ordered Si0.5Sn0.5 (P3m1) / PET-MAD-S 1.6 (machine-learned potential) / bulk modulus 57 GPa
ordered Hf0.5Zr0.5N (P-6m2), +3.6% strain applied along the [0001] axis / DFT (r2SCAN) (remark: doubtful) / mean Fermi velocity 5.579 10⁵ m/s
Ti3AlN (Pm-3m), +0.75% biaxial strain in the (001) plane / DFT (PBE) / energy relative to the unstrained cell 0.507 meV/atom / mean in-plane stress, positive in tension 1.046 GPa
orthorhombic perovskite BaO3Ti / rigid-ion Morse (force field) / energy relative to the Pm-3m structure 0.00 meV/atom